BeZnPb₂As₄ (I4̄2m) by SCAN → atomic volume 24.7 Å^3/atom
Fr₂PdF₅ (P4/mmm) by r²SCAN+rVV10 (remark: doubtful: it includes the strain energy of another functional's geometry) → formation energy per atom -2.38 eV per atom
Fe₃Au₅ (P2/m) by GGA-PBEsol (remark: not the ground state) → atomic volume 15.4 Å^3/atom
TiFeCoGe (F4̄3m) by r2SCAN meta-GGA → elastic stiffness c12 174.3 GPa, elastic stiffness c44 122.5 GPa, maximum site-projected spin moment 0.890 Bohr magnetons, Voigt-Reuss-Hill Poisson ratio ν_VRH 0.320, aggregate compressional wave velocity VP 6.276 km s⁻¹, vt (polycrystal) 3.231 km s⁻¹
CaLa2Ni4Ga2 (C2/m), +0.75% shear strain between [001] and [010] by GGA-PBEsol → mean density of states in a window of roughly ±0.2 eV centred on EF 0.623 states/eV per atom, elastic strain energy 0.139 meV atom⁻¹, τ 0.312 GPa
PrNiSi (I4₁md) by HSE06 hybrid DFT → atomic volume 19.5 Å^3/atom
LaH3 (P63/mmc) by revM06 → calculated minimum direct band gap 4.757 eV; vs observed: LaH3 (Fm-3m): optical gap 1.87 eV
Pd5SnPb (P4/mmm), -1% uniaxial strain along [001] by GGA-PBEsol → atomic volume 17.4 Å^3/atom